DFT results

Calculations on orthorhombic KNa3OBr2 (Immm) with PBEsol yield an average distance from Na to the nearest atom of 2.261 Å.